N on O's site near the interface of SiO2 on the polar faces of GaN, 2.3 Å into the amorphous SiO2 from interface 1, the Ga face, (0001), of GaN against SiO2, at a site bonded to 2 Si | HSE06 (remark: one site in one model; this method missed its lab check) | thermodynamic charge transition level ε(+1/0) referenced to the GaN valence band maximum 0.31 eV | E_c − E(+1/0), GaN 2.90 eV | +1/0 trap level above the valence band edge of amorphous SiO2 1.36 eV | E_CBM(a-SiO2) − ε(+1/0) 6.11 eV | thermodynamic charge transition level ε(0/-1) referenced to the GaN valence band maximum 1.94 eV | E_c − E(0/-1), GaN 1.27 eV